{"formula": "the reaction SiI2N(C(CH3)(NCH3))(CH3)* → Me-amd* + SiI2* on Ni-terminated δ-Ni2Si(100) (axes b < a < c)", "case": "Me-amd: N,N'-dimethylacetamidinate", "xc": "harmonic transition-state theory on rev-vdW-DF2", "remark": "this method missed its lab check on barriers; a bond is so stretched that an adsorbate may be little more than its pieces; the barrier may be too low, as DFT didn't follow the whole path", "lg(k_rev/s⁻¹) at 300 °C, site-normalised, unit coverages": 5.8}